Relaxed structures from a DFT study of Hf on La's site next to Sr on La's site in La2O3 (P-3m1)

They can include metastable forms and reference structures, such as a clean host or a free molecule. Learned potentials proposed many of the starting structures, and made any amorphous part.

A periodic cell (HfLa46O72Sr), relaxed in HSE06:
120
Lattice="0 13.5758 0 11.757 -6.7879 0 0 -6.7879 -12.2783" pbc="T T T"
O 1.895 -7.456 -11.547
O 0.325 -4.693 -11.535
O 3.56 -4.705 -11.548
O 9.837 -7.938 -11.351
O 11.755 -4.482 -11.409
O 3.912 2.237 -11.393
O 5.902 -7.866 -11.278
O 7.789 -4.556 -11.322
O 1.959 -1.154 -11.345
O 5.841 -1.153 -11.345
O 9.84 -1.115 -11.259
O 7.884 2.236 -11.341
La 5.739 -5.63 -10.767
La 0.032 -2.36 -10.773
La 3.886 -2.357 -10.77
La 9.913 1.171 -10.755
La 0.107 4.589 -10.774
Sr 3.821 4.603 -10.761
La 7.833 -9.051 -10.717
La 9.81 -5.648 -10.728
La 7.836 -2.267 -10.703
La 1.959 1.149 -10.745
La 5.863 1.142 -10.731
Hf 1.95 -5.635 -10.533
O 1.946 -3.781 -9.353
O 10.005 -10.276 -9.329
O 3.488 -6.47 -9.31
O 5.669 -3.467 -9.324
O 1.836 3.514 -9.279
O 0.386 7.058 -9.316
O 9.784 -3.434 -9.177
O 3.875 0.04 -9.163
O 0.043 0.064 -9.18
O 7.913 -6.835 -9.118
O 7.797 -0.057 -9.141
O 5.981 3.304 -9.107
La 9.853 -7.907 -7.731
La 7.842 -4.625 -7.715
La 3.879 -4.526 -7.664
La 11.749 -4.454 -7.709
La 9.681 -1.205 -7.685
La 5.826 -1.14 -7.73
La 1.966 -0.965 -7.653
La 7.829 2.178 -7.716
La 3.966 2.313 -7.71
La 6.006 5.571 -7.7
La 1.958 5.746 -7.701
La 0.028 9.053 -7.661
O 5.837 -5.725 -7.099
O 7.776 -2.353 -7.099
O 0.087 -2.238 -7.065
O 3.837 -2.242 -7.052
O 11.729 -2.181 -7.071
O 9.838 1.06 -7.084
O 7.914 4.451 -7.087
O 3.941 4.592 -7.119
O 9.831 -5.659 -7.036
O 5.853 1.104 -7.029
O 1.975 1.245 -7.037
O 1.952 7.985 -6.886
O 9.78 -7.953 -5.345
O 7.814 -4.589 -5.283
O 5.903 -1.181 -5.339
O 9.721 -1.17 -5.271
O 7.863 2.216 -5.273
O 5.952 5.621 -5.292
O 1.963 5.725 -5.299
O 3.958 -4.511 -5.184
O 1.965 -1.014 -5.181
O 0.005 2.302 -5.187
O 3.942 2.309 -5.209
O 11.707 2.278 -5.19
La 11.751 -9.01 -4.596
La 5.875 -5.699 -4.6
La 9.8 -5.711 -4.604
La 7.798 -2.336 -4.598
La 3.935 -2.223 -4.583
La 5.89 1.068 -4.596
La 9.791 1.085 -4.603
La 7.879 4.471 -4.604
La 0.026 4.596 -4.613
La 3.899 4.6 -4.623
La 1.979 1.231 -4.536
La 1.954 7.974 -4.546
O 4.232 -0.111 -3.16
O 1.982 3.727 -3.18
O 11.435 -6.932 -3.138
O 5.957 -3.384 -3.052
O 11.708 -0.041 -3.084
O 3.971 6.73 -3.086
O 1.921 10.231 -3.093
O 9.749 -3.417 -3.01
O 7.819 -0.015 -3.032
O 5.934 3.397 -3
O 9.745 3.431 -3.021
O 7.865 6.745 -3.032
O 1.955 1.155 -1.968
La 11.723 -4.519 -1.651
La 3.942 2.282 -1.661
La 1.965 -1.126 -1.633
La 11.736 2.283 -1.553
La 1.963 5.643 -1.565
La 7.852 -4.523 -1.529
La 5.877 -1.126 -1.518
La 9.783 -1.14 -1.534
La 7.821 2.27 -1.521
La 5.895 5.644 -1.532
La 9.794 5.659 -1.543
La 3.935 9.074 -1.513
O 3.885 -2.245 -0.959
O 11.749 -2.299 -0.88
O 9.79 1.131 -0.873
O 3.929 4.492 -0.866
O 1.948 7.927 -0.934
O 5.89 7.916 -0.88
O 0.039 11.326 -0.872
O 9.834 -5.636 -0.836
O 7.841 -2.271 -0.828
O 5.833 1.171 -0.843
O 7.844 4.521 -0.803

A periodic cell (HfLa46O72Sr, charge -1, net moment 1 μB), relaxed in HSE06:
120
Lattice="0 13.5758 0 11.757 -6.7879 0 0 -6.7879 -12.2783" pbc="T T T"
O 3.525 -4.732 -11.561
O 2.004 -7.472 -11.538
O 0.336 -4.711 -11.537
O 0.017 2.24 -11.393
O 3.918 2.324 -11.416
O 5.835 -7.896 -11.254
O 9.843 -7.949 -11.342
O 7.85 -4.6 -11.316
O 1.963 -1.154 -11.331
O 5.818 -1.072 -11.324
O 7.887 2.243 -11.322
O 9.755 -1.081 -11.248
La 5.744 -5.552 -10.815
La 0.045 -2.366 -10.763
La 3.931 -2.414 -10.836
La 9.92 1.151 -10.756
Sr 0.085 4.6 -10.752
La 3.809 4.61 -10.773
La 7.837 -9.04 -10.7
La 9.841 -5.661 -10.723
La 7.778 -2.295 -10.738
La 1.973 1.149 -10.745
La 5.862 1.175 -10.719
Hf 1.943 -5.646 -10.523
O 1.957 -3.807 -9.351
O 10.003 -10.252 -9.305
O 3.507 -6.521 -9.312
O 5.692 -3.473 -9.281
O 2.089 3.525 -9.269
O 0.395 7.089 -9.299
O 0.055 0.052 -9.154
O 5.901 3.367 -9.161
O 7.925 -6.884 -9.099
O 9.71 -3.499 -9.085
O 7.75 -0.02 -9.095
O 3.871 0.156 -9.133
La 9.842 -7.931 -7.718
La 7.847 -4.611 -7.723
La 3.893 -4.519 -7.672
La 11.705 -4.475 -7.701
La 9.668 -1.215 -7.723
La 5.821 -1.112 -7.742
La 1.954 -0.947 -7.66
La 7.832 2.165 -7.695
La 3.926 2.334 -7.693
La 6.002 5.585 -7.679
La 1.959 5.744 -7.697
La 0.033 9.049 -7.656
O 5.837 -5.732 -7.087
O 7.765 -2.332 -7.099
O 0.09 -2.243 -7.051
O 3.824 -2.228 -7.082
O 11.733 -2.195 -7.121
O 9.833 1.065 -7.09
O 7.899 4.433 -7.067
O 3.946 4.618 -7.054
O 9.824 -5.687 -7.017
O 5.847 1.136 -7.007
O 1.945 1.258 -7.014
O 1.965 7.987 -6.887
O 5.895 -1.17 -5.357
O 9.78 -7.968 -5.324
O 7.813 -4.571 -5.283
O 9.723 -1.168 -5.312
O 7.86 2.199 -5.257
O 5.952 5.62 -5.256
O 1.949 5.732 -5.298
O 3.969 -4.503 -5.212
O 11.729 -4.48 -5.213
O 1.949 -1.006 -5.192
O 3.921 2.312 -5.151
O 11.714 2.277 -5.18
La 11.748 -9.011 -4.582
La 5.881 -5.699 -4.596
La 9.783 -5.715 -4.591
La 7.803 -2.311 -4.615
La 3.914 -2.216 -4.611
La 5.877 1.061 -4.59
La 9.795 1.08 -4.588
La 7.88 4.457 -4.575
La 0.011 4.594 -4.629
La 3.884 4.612 -4.601
La 1.974 7.982 -4.551
La 1.941 1.238 -4.516
O 11.477 -6.878 -3.155
O 4.222 -0.182 -3.168
O 1.886 3.73 -3.204
O 7.83 -0.094 -3.073
O 11.682 -0.06 -3.083
O 3.947 6.79 -3.123
O 1.996 10.241 -3.112
O 5.928 -3.382 -3.026
O 9.744 -3.394 -3.011
O 5.948 3.395 -2.991
O 9.736 3.419 -3.045
O 7.877 6.788 -3.041
O 1.993 1.175 -1.949
La 11.75 -4.507 -1.654
La 5.88 -1.17 -1.555
La 1.963 -1.107 -1.631
La 4.008 2.303 -1.63
La 1.91 5.663 -1.573
La 3.939 9.065 -1.557
La 7.855 -4.531 -1.522
La 9.771 -1.143 -1.532
La 7.79 2.294 -1.485
La 11.726 2.298 -1.514
La 5.888 5.609 -1.494
La 9.817 5.674 -1.51
O 0.041 11.337 -0.954
O 3.871 -2.251 -0.872
O 11.735 -2.303 -0.856
O 5.86 1.053 -0.901
O 9.784 1.128 -0.887
O 3.842 4.553 -0.947
O 1.964 7.941 -0.939
O 5.884 7.92 -0.882
O 9.846 -5.614 -0.839
O 7.836 -2.277 -0.803
O 7.887 4.555 -0.83

A periodic cell (HfLa46O72Sr, charge -2), relaxed in HSE06:
120
Lattice="0 13.5758 0 11.757 -6.7879 0 0 -6.7879 -12.2783" pbc="T T T"
O 3.486 -4.763 -11.578
O 1.997 -7.489 -11.533
O 0.326 -4.717 -11.53
O 0.023 2.24 -11.393
O 3.912 2.325 -11.421
O 9.844 -7.96 -11.34
O 5.833 -7.915 -11.27
O 7.879 -4.642 -11.273
O 1.95 -1.153 -11.337
O 5.793 -1.032 -11.282
O 7.888 2.243 -11.322
O 9.752 -1.081 -11.219
La 5.728 -5.524 -10.851
La 3.952 -2.454 -10.873
La 0.048 -2.374 -10.762
La 7.721 -2.328 -10.752
La 9.912 1.142 -10.752
La 3.808 4.612 -10.776
La 7.833 -9.038 -10.702
La 9.858 -5.675 -10.721
La 1.979 1.142 -10.749
La 5.861 1.191 -10.717
Sr 0.079 4.595 -10.745
Hf 1.933 -5.658 -10.521
O 10 -10.251 -9.29
O 3.491 -6.533 -9.31
O 1.947 -3.831 -9.349
O 5.698 -3.475 -9.283
O 2.095 3.528 -9.258
O 0.376 7.071 -9.295
O 0.067 0.05 -9.152
O 7.945 -6.93 -9.073
O 9.733 -3.521 -9.065
O 7.735 0.006 -9.072
O 3.857 0.208 -9.103
O 5.902 3.375 -9.149
La 9.664 -1.222 -7.751
La 5.819 -1.106 -7.755
La 9.838 -7.946 -7.713
La 7.85 -4.622 -7.738
La 3.894 -4.525 -7.686
La 11.701 -4.481 -7.699
La 1.954 -0.94 -7.664
La 7.829 2.159 -7.681
La 3.922 2.332 -7.679
La 6.006 5.578 -7.673
La 1.957 5.736 -7.695
La 0.03 9.041 -7.655
O 5.837 -5.74 -7.095
O 0.097 -2.253 -7.055
O 7.761 -2.337 -7.127
O 3.821 -2.23 -7.101
O 11.731 -2.199 -7.128
O 9.828 1.06 -7.089
O 9.823 -5.7 -7.018
O 5.843 1.136 -6.986
O 1.947 1.261 -6.996
O 7.896 4.424 -7.04
O 3.945 4.621 -7.035
O 1.967 7.98 -6.891
O 5.892 -1.18 -5.372
O 9.786 -7.974 -5.323
O 7.812 -4.576 -5.304
O 9.718 -1.174 -5.338
O 1.94 5.728 -5.298
O 3.973 -4.505 -5.234
O 11.725 -4.486 -5.223
O 1.948 -1.008 -5.203
O 7.859 2.189 -5.238
O 11.711 2.266 -5.187
O 5.951 5.619 -5.242
O 3.925 2.313 -5.12
La 11.75 -9.022 -4.583
La 5.882 -5.699 -4.592
La 9.779 -5.72 -4.593
La 7.807 -2.315 -4.63
La 3.906 -2.221 -4.626
La 11.755 -2.205 -4.638
La 5.878 1.043 -4.578
La 9.792 1.066 -4.585
La 7.884 4.455 -4.555
La 3.876 4.62 -4.588
La 1.982 7.98 -4.556
La 1.939 1.235 -4.5
O 11.502 -6.87 -3.161
O 4.206 -0.22 -3.189
O 1.84 3.722 -3.218
O 3.913 6.818 -3.159
O 7.838 -0.158 -3.113
O 11.654 -0.068 -3.085
O 9.773 3.439 -3.059
O 7.913 6.808 -3.064
O 1.995 10.237 -3.136
O 5.928 -3.417 -3.037
O 9.741 -3.398 -3.032
O 5.97 3.407 -2.99
O 2.004 1.174 -1.929
La 0.009 2.278 -1.652
La 5.879 -1.208 -1.563
La 1.974 -1.102 -1.632
La 4.052 2.322 -1.62
La 1.874 5.67 -1.577
La 3.94 9.046 -1.562
La 7.855 -4.552 -1.526
La 9.758 -1.145 -1.536
La 11.71 2.301 -1.515
La 5.884 5.55 -1.452
La 9.84 5.682 -1.503
La 7.745 2.321 -1.438
O 3.785 4.584 -0.998
O 3.864 -2.267 -0.877
O 11.718 -2.313 -0.852
O 5.871 0.984 -0.947
O 9.777 1.126 -0.889
O 1.955 7.947 -0.948
O 5.883 7.91 -0.883
O 0.054 11.335 -0.948
O 9.852 -5.611 -0.836
O 7.84 -2.295 -0.808
O 7.941 4.588 -0.838

A periodic cell (HfLa46O72Sr), relaxed in DD-r2SCAN (22.5% exact exchange):
120
Lattice="0 13.59 0 11.7693 -6.795 0 0 -6.795 -12.2225" pbc="T T T"
O 1.906 -7.459 -11.486
O 0.339 -4.698 -11.473
O 3.565 -4.71 -11.488
O 0.007 2.312 -11.353
O 9.854 -7.943 -11.296
O 7.805 -4.553 -11.27
O 1.968 -1.156 -11.291
O 5.855 -1.151 -11.29
O 3.923 2.245 -11.338
O 7.899 2.246 -11.291
O 5.909 -7.869 -11.23
O 9.861 -1.11 -11.214
La 7.844 -9.055 -10.664
La 5.758 -5.636 -10.708
La 9.826 -5.649 -10.675
La 0.038 -2.354 -10.715
La 3.898 -2.352 -10.713
La 7.854 -2.263 -10.65
La 5.878 1.15 -10.679
La 1.971 1.153 -10.693
La 9.924 1.174 -10.698
La 0.109 4.596 -10.716
Sr 3.833 4.611 -10.705
Hf 1.961 -5.64 -10.494
O 10.001 -10.273 -9.275
O 3.502 -6.478 -9.267
O 1.957 -3.783 -9.301
O 5.704 -3.461 -9.27
O 0.389 7.063 -9.271
O 9.815 -3.42 -9.153
O 1.862 3.507 -9.228
O 7.91 -6.826 -9.099
O 3.888 0.027 -9.137
O 7.831 -0.038 -9.121
O 0.047 0.051 -9.149
O 5.984 3.325 -9.083
La 9.869 -7.915 -7.709
La 7.848 -4.615 -7.695
La 9.71 -1.193 -7.665
La 5.84 -1.138 -7.707
La 7.85 2.194 -7.695
La 0.001 2.336 -7.681
La 3.968 2.322 -7.691
La 6.007 5.588 -7.682
La 1.969 5.754 -7.666
La 3.886 -4.529 -7.628
La 1.975 -0.976 -7.63
La 0.039 9.063 -7.626
O 5.85 -5.723 -7.072
O 7.8 -2.339 -7.082
O 9.855 1.071 -7.057
O 7.92 4.47 -7.069
O 3.952 4.599 -7.087
O 9.841 -5.659 -7.024
O 0.089 -2.24 -7.038
O 3.852 -2.242 -7.025
O 11.751 -2.184 -7.046
O 5.868 1.113 -7.018
O 1.983 1.237 -7.016
O 1.961 7.99 -6.848
O 9.798 -7.954 -5.323
O 7.828 -4.58 -5.264
O 5.915 -1.173 -5.316
O 7.878 2.229 -5.255
O 5.96 5.636 -5.269
O 1.973 5.726 -5.262
O 3.968 -4.513 -5.154
O 9.744 -1.162 -5.249
O 1.974 -1.021 -5.158
O 0.013 2.304 -5.172
O 3.949 2.312 -5.195
O 11.728 2.282 -5.158
La 11.767 -9.018 -4.572
La 5.891 -5.697 -4.575
La 9.814 -5.707 -4.588
La 7.817 -2.325 -4.578
La 3.948 -2.224 -4.557
La 5.903 1.081 -4.582
La 9.806 1.095 -4.577
La 7.889 4.487 -4.584
La 0.027 4.597 -4.588
La 3.917 4.6 -4.599
La 1.987 1.226 -4.512
La 1.964 7.978 -4.51
O 1.988 3.705 -3.157
O 11.475 -6.921 -3.125
O 4.222 -0.093 -3.147
O 11.73 -0.038 -3.064
O 3.979 6.742 -3.066
O 1.934 10.238 -3.074
O 5.962 -3.379 -3.041
O 9.77 -3.409 -3.015
O 7.834 -0.006 -3.028
O 5.943 3.409 -3.007
O 9.767 3.439 -3.014
O 7.881 6.765 -3.029
O 1.964 1.156 -1.93
La 3.947 2.284 -1.659
La 11.75 -4.523 -1.65
La 1.975 -1.123 -1.632
La 11.758 2.289 -1.554
La 1.972 5.65 -1.56
La 7.868 -4.522 -1.53
La 5.888 -1.121 -1.514
La 9.803 -1.136 -1.533
La 7.836 2.277 -1.521
La 5.904 5.655 -1.53
La 9.813 5.671 -1.538
La 3.945 9.09 -1.516
O 3.897 -2.242 -0.958
O 11.767 -2.299 -0.876
O 9.805 1.138 -0.876
O 3.942 4.499 -0.864
O 1.957 7.936 -0.934
O 5.905 7.929 -0.884
O 0.044 11.342 -0.871
O 9.85 -5.635 -0.838
O 7.856 -2.266 -0.834
O 5.848 1.179 -0.844
O 7.859 4.532 -0.81

A periodic cell (HfLa46O72Sr, charge -2), relaxed in DD-r2SCAN (22.5% exact exchange):
120
Lattice="0 13.59 0 11.7693 -6.795 0 0 -6.795 -12.2225" pbc="T T T"
O 1.993 -7.49 -11.473
O 3.482 -4.766 -11.518
O 0.329 -4.72 -11.471
O 3.913 2.333 -11.368
O 9.852 -7.962 -11.289
O 1.953 -1.153 -11.286
O 0.024 2.25 -11.342
O 7.894 2.257 -11.275
O 5.835 -7.914 -11.225
O 7.887 -4.637 -11.226
O 9.766 -1.075 -11.182
O 5.801 -1.026 -11.229
La 5.737 -5.524 -10.797
La 3.957 -2.448 -10.818
La 7.839 -9.039 -10.653
La 9.864 -5.671 -10.672
La 0.047 -2.366 -10.707
La 7.736 -2.32 -10.706
La 1.978 1.148 -10.7
La 9.913 1.147 -10.698
La 5.867 1.197 -10.668
Sr 0.075 4.603 -10.693
La 3.816 4.621 -10.72
Hf 1.931 -5.662 -10.484
O 3.497 -6.538 -9.268
O 1.947 -3.831 -9.301
O 0.372 7.079 -9.252
O 9.985 -10.25 -9.243
O 5.723 -3.465 -9.226
O 2.077 3.517 -9.211
O 7.935 -6.91 -9.057
O 9.749 -3.497 -9.051
O 0.061 0.037 -9.128
O 7.765 0.019 -9.061
O 3.867 0.189 -9.076
O 5.89 3.397 -9.129
La 9.847 -7.945 -7.695
La 7.849 -4.61 -7.722
La 3.893 -4.528 -7.652
La 11.724 -4.476 -7.684
La 9.684 -1.209 -7.734
La 5.826 -1.105 -7.737
La 7.846 2.18 -7.665
La 3.924 2.337 -7.652
La 5.998 5.6 -7.658
La 1.956 5.747 -7.662
La 1.958 -0.95 -7.645
La 0.032 9.054 -7.623
O 5.842 -5.734 -7.069
O 7.777 -2.322 -7.107
O 3.83 -2.231 -7.074
O 11.742 -2.197 -7.099
O 9.838 1.073 -7.065
O 9.833 -5.692 -7.012
O 0.091 -2.25 -7.033
O 5.856 1.146 -6.978
O 1.948 1.253 -6.981
O 7.896 4.448 -7.029
O 3.945 4.628 -7.014
O 1.966 7.988 -6.855
O 9.796 -7.969 -5.305
O 7.82 -4.568 -5.288
O 5.897 -1.17 -5.35
O 9.731 -1.163 -5.315
O 1.943 5.733 -5.262
O 3.972 -4.507 -5.201
O 11.741 -4.487 -5.21
O 1.95 -1.014 -5.183
O 7.867 2.21 -5.226
O 11.724 2.276 -5.16
O 5.951 5.636 -5.227
O 3.927 2.317 -5.116
La 11.759 -9.024 -4.562
La 5.89 -5.697 -4.569
La 9.79 -5.711 -4.585
La 7.817 -2.306 -4.616
La 3.914 -2.219 -4.604
La 11.761 -2.207 -4.616
La 5.887 1.061 -4.563
La 9.797 1.081 -4.561
La 3.887 4.622 -4.563
La 1.943 1.233 -4.481
La 7.886 4.476 -4.541
La 1.978 7.987 -4.523
O 11.53 -6.86 -3.153
O 4.188 -0.194 -3.178
O 1.848 3.703 -3.199
O 7.844 -0.126 -3.104
O 11.674 -0.056 -3.071
O 9.783 3.446 -3.053
O 3.926 6.823 -3.132
O 7.911 6.823 -3.062
O 1.993 10.247 -3.115
O 5.929 -3.407 -3.035
O 9.755 -3.39 -3.04
O 5.964 3.418 -3.006
O 2.003 1.177 -1.896
La 0.013 2.284 -1.652
La 5.882 -1.198 -1.561
La 1.974 -1.097 -1.632
La 4.045 2.327 -1.621
La 1.879 5.68 -1.576
La 3.941 9.063 -1.565
La 7.863 -4.547 -1.529
La 9.771 -1.137 -1.536
La 11.725 2.311 -1.521
La 5.884 5.568 -1.458
La 9.849 5.695 -1.502
La 7.753 2.326 -1.447
O 5.876 0.992 -0.954
O 3.788 4.594 -1
O 1.957 7.959 -0.951
O 0.051 11.354 -0.951
O 3.868 -2.261 -0.877
O 11.729 -2.309 -0.853
O 9.786 1.134 -0.896
O 7.946 4.599 -0.854
O 5.89 7.928 -0.888
O 9.858 -5.608 -0.841
O 7.848 -2.287 -0.817

A periodic cell (HfLa46O72Sr), relaxed in r2SCAN:
120
Lattice="0 13.632 0 11.8057 -6.816 0 0 -6.816 -12.2535" pbc="T T T"
O 1.913 -7.483 -11.516
O 0.341 -4.713 -11.506
O 3.575 -4.726 -11.52
O 0.007 2.32 -11.383
O 3.935 2.252 -11.368
O 9.885 -7.966 -11.323
O 5.93 -7.893 -11.256
O 7.829 -4.568 -11.298
O 1.974 -1.16 -11.319
O 5.872 -1.155 -11.317
O 7.923 2.252 -11.317
O 9.891 -1.113 -11.24
La 7.87 -9.083 -10.689
La 5.776 -5.652 -10.734
La 9.857 -5.666 -10.701
La 0.039 -2.364 -10.741
La 3.909 -2.362 -10.738
La 7.877 -2.271 -10.675
La 1.976 1.157 -10.719
La 5.895 1.152 -10.706
La 9.956 1.178 -10.724
La 0.11 4.61 -10.742
Sr 3.845 4.626 -10.731
Hf 1.967 -5.658 -10.521
O 10.037 -10.308 -9.304
O 3.512 -6.5 -9.289
O 1.964 -3.796 -9.324
O 5.718 -3.475 -9.299
O 1.867 3.521 -9.255
O 0.392 7.086 -9.293
O 9.847 -3.434 -9.175
O 3.901 0.031 -9.158
O 0.047 0.056 -9.17
O 7.937 -6.846 -9.118
O 7.851 -0.038 -9.14
O 5.997 3.335 -9.104
La 9.9 -7.938 -7.731
La 7.873 -4.632 -7.716
La 9.74 -1.197 -7.687
La 5.858 -1.14 -7.729
La 1.981 -0.979 -7.653
La 7.873 2.199 -7.716
La 0 2.343 -7.703
La 3.982 2.33 -7.712
La 6.026 5.606 -7.704
La 1.974 5.773 -7.687
La 3.898 -4.544 -7.65
La 0.039 9.091 -7.648
O 5.867 -5.741 -7.089
O 7.823 -2.348 -7.102
O 0.089 -2.246 -7.057
O 11.787 -2.19 -7.063
O 9.885 1.074 -7.074
O 7.946 4.482 -7.089
O 3.964 4.614 -7.105
O 9.873 -5.676 -7.04
O 3.864 -2.25 -7.044
O 5.886 1.117 -7.034
O 1.989 1.242 -7.033
O 1.967 8.016 -6.863
O 9.828 -7.979 -5.337
O 7.852 -4.596 -5.276
O 5.934 -1.177 -5.331
O 9.773 -1.166 -5.263
O 7.902 2.235 -5.268
O 1.978 5.746 -5.275
O 5.98 5.653 -5.283
O 3.981 -4.527 -5.165
O 1.98 -1.023 -5.174
O 0.012 2.312 -5.184
O 3.962 2.32 -5.207
O 11.764 2.29 -5.17
La 11.804 -9.045 -4.583
La 5.909 -5.716 -4.585
La 9.845 -5.726 -4.597
La 7.841 -2.333 -4.589
La 3.959 -2.23 -4.568
La 5.921 1.083 -4.591
La 9.836 1.097 -4.587
La 7.914 4.5 -4.595
La 0.027 4.612 -4.598
La 3.928 4.616 -4.609
La 1.993 1.231 -4.527
La 1.97 8.004 -4.518
O 4.237 -0.096 -3.157
O 1.994 3.72 -3.166
O 11.509 -6.944 -3.134
O 11.765 -0.04 -3.072
O 3.992 6.761 -3.075
O 1.94 10.271 -3.082
O 5.983 -3.387 -3.047
O 9.797 -3.418 -3.02
O 7.857 -0.009 -3.035
O 5.964 3.421 -3.01
O 9.796 3.453 -3.02
O 7.907 6.783 -3.036
O 1.97 1.16 -1.937
La 11.785 -4.536 -1.655
La 3.96 2.292 -1.664
La 1.981 -1.127 -1.637
La 11.793 2.297 -1.56
La 1.978 5.668 -1.566
La 7.893 -4.536 -1.535
La 5.908 -1.125 -1.52
La 9.834 -1.14 -1.539
La 7.86 2.285 -1.527
La 5.923 5.671 -1.537
La 9.842 5.688 -1.544
La 3.958 9.118 -1.522
O 3.91 -2.249 -0.958
O 11.804 -2.306 -0.878
O 9.836 1.142 -0.879
O 3.954 4.513 -0.866
O 1.963 7.961 -0.937
O 5.923 7.954 -0.887
O 0.044 11.377 -0.873
O 9.881 -5.653 -0.84
O 7.881 -2.274 -0.833
O 5.866 1.182 -0.847
O 7.884 4.546 -0.809

A periodic cell (HfLa46O72Sr, charge -2), relaxed in r2SCAN:
120
Lattice="0 13.632 0 11.8057 -6.816 0 0 -6.816 -12.2535" pbc="T T T"
O 3.498 -4.776 -11.551
O 2.002 -7.512 -11.503
O 0.334 -4.736 -11.504
O 0.022 2.259 -11.372
O 3.925 2.34 -11.397
O 9.882 -7.988 -11.318
O 7.904 -4.646 -11.264
O 1.96 -1.157 -11.307
O 5.819 -1.038 -11.269
O 7.919 2.261 -11.303
O 5.855 -7.936 -11.244
O 9.796 -1.079 -11.211
La 5.754 -5.55 -10.814
La 3.961 -2.45 -10.835
La 7.865 -9.071 -10.677
La 9.889 -5.687 -10.701
La 0.045 -2.375 -10.733
La 7.769 -2.322 -10.726
La 1.981 1.155 -10.726
La 5.884 1.194 -10.696
La 9.947 1.153 -10.725
Sr 0.078 4.621 -10.721
La 3.828 4.632 -10.744
Hf 1.941 -5.678 -10.511
O 10.02 -10.287 -9.275
O 3.511 -6.555 -9.29
O 1.955 -3.841 -9.323
O 5.742 -3.475 -9.25
O 0.377 7.1 -9.275
O 5.906 3.401 -9.152
O 2.083 3.531 -9.242
O 7.961 -6.923 -9.082
O 9.779 -3.507 -9.074
O 0.056 0.043 -9.149
O 7.787 0.014 -9.085
O 3.881 0.185 -9.104
La 9.716 -1.212 -7.752
La 5.844 -1.112 -7.757
La 9.877 -7.965 -7.718
La 7.872 -4.623 -7.742
La 3.906 -4.54 -7.672
La 11.757 -4.491 -7.705
La 1.962 -0.955 -7.67
La 7.868 2.184 -7.689
La 3.938 2.343 -7.677
La 6.016 5.618 -7.683
La 1.963 5.766 -7.684
La 0.033 9.082 -7.644
O 5.86 -5.752 -7.085
O 0.089 -2.257 -7.052
O 7.803 -2.329 -7.121
O 3.84 -2.237 -7.09
O 11.78 -2.204 -7.116
O 9.869 1.077 -7.082
O 7.921 4.46 -7.055
O 9.861 -5.707 -7.026
O 5.874 1.148 -6.997
O 1.953 1.258 -7.003
O 3.957 4.641 -7.036
O 1.972 8.015 -6.87
O 5.915 -1.174 -5.362
O 9.824 -7.995 -5.321
O 7.844 -4.582 -5.297
O 9.763 -1.166 -5.324
O 1.951 5.751 -5.277
O 3.985 -4.521 -5.21
O 11.777 -4.5 -5.22
O 1.956 -1.017 -5.198
O 7.893 2.215 -5.242
O 11.761 2.283 -5.17
O 5.97 5.654 -5.245
O 3.938 2.323 -5.134
La 11.795 -9.051 -4.573
La 5.909 -5.717 -4.58
La 9.82 -5.73 -4.593
La 7.841 -2.312 -4.623
La 3.926 -2.225 -4.613
La 11.801 -2.212 -4.624
La 5.905 1.066 -4.575
La 9.828 1.086 -4.571
La 7.91 4.489 -4.555
La 3.902 4.634 -4.577
La 1.949 1.236 -4.499
La 1.984 8.012 -4.53
O 11.56 -6.887 -3.162
O 4.205 -0.189 -3.185
O 1.864 3.718 -3.206
O 7.864 -0.121 -3.107
O 11.715 -0.059 -3.079
O 9.807 3.456 -3.059
O 3.941 6.836 -3.137
O 7.933 6.838 -3.068
O 1.999 10.28 -3.121
O 5.948 -3.411 -3.037
O 9.782 -3.398 -3.041
O 5.981 3.428 -3.014
O 2.007 1.18 -1.906
La 0.01 2.289 -1.658
La 5.902 -1.195 -1.564
La 1.977 -1.102 -1.636
La 4.049 2.33 -1.632
La 1.892 5.696 -1.579
La 3.954 9.096 -1.57
La 7.886 -4.558 -1.534
La 9.805 -1.143 -1.541
La 7.784 2.328 -1.461
La 11.763 2.317 -1.526
La 5.902 5.594 -1.473
La 9.872 5.709 -1.508
O 3.808 4.602 -0.987
O 1.966 7.984 -0.952
O 0.049 11.387 -0.952
O 3.881 -2.266 -0.878
O 11.767 -2.318 -0.856
O 5.891 1.005 -0.942
O 9.815 1.137 -0.902
O 7.962 4.608 -0.852
O 5.907 7.953 -0.894
O 9.887 -5.625 -0.844
O 7.872 -2.292 -0.816
